{"formula": "Zr3NiPdPtAl3", "sg": "P-6", "xc": "r²SCAN", "compression modulus [GPa]": 154}